- Ir(111), with a quarter layer of O in fcc hollows (2×2), surface Ir atom (bonded to 9 Ir, and to C of the adsorbate; 1.1 Å below the adsorbate-free surface's top heavy atom) beside the adsorbed product of the step RuCp2 → C10H9Ru* + H* (RuCp2 dissociates at a C-H bond of a ring), coverage 0.98 per nm²: r2SCAN ΔSCF on r2SCAN+rVV10 geometries (remark: its lab check passed, but had no case like this; the product may have lower forms) EB(Ir 4f7/2) (EF = 0, calibrated to one experimental line) 60.47 eV, ΔEB(Ir 4f7/2) relative to the substrate line -0.34 eV, initial-state component of the Ir 4f7/2 binding energy shift with respect to the substrate line -0.48 eV, final-state component of the Ir 4f7/2 CLS (referenced to the substrate line) 0.14 eV